Calculated properties

[r2SCAN molecular dynamics] O/Al(111) at a coverage of 1.2 atoms/nm², recoil ejection of Al from the surface, Al kicked along the outward surface normal with 5.224 eV, bonded by 9 Al-Al and 1 Al-O bonds, 0.76 Å beneath the topmost atom, 0.83 nm² supercell, T = 0 K, single trajectory: force pulling the Al atom back toward the surface at 8.76 fs = 1.00 eV/Å, force pulling the Al atom back toward the surface at 18.08 fs = 0.75 eV/Å, force pulling the Al atom back toward the surface at 26.19 fs = 1.09 eV/Å, force pulling the Al atom back toward the surface at 36.62 fs = 1.37 eV/Å, force pulling the Al atom back toward the surface at 48.27 fs = 1.51 eV/Å, force pulling the Al atom back toward the surface at 59.4 fs = 1.41 eV/Å